DFT (r2SCAN) run on Ba3Ti2O7 (Fmm2), (250) surface, ending in BaO2 (out of Ba3Ti2O7) over BaTiO2 (out of Ba3Ti2O7), Ba2TiO5 (out of Ba3Ti2O7), Ba2Ti2O5 (out of Ba3Ti2O7) and Ba3Ti2O7, from the bulk band edges finished: conduction band minimum below the vacuum level = 2.0 eV
r2SCAN+rVV10 run on C8H10K2N2Zn (11-1) (C2/c, monoclinic), H-terminated, with half a layer of H, H and C beneath, from the bulk band edges finished: conduction band minimum below the vacuum level = 0.3 eV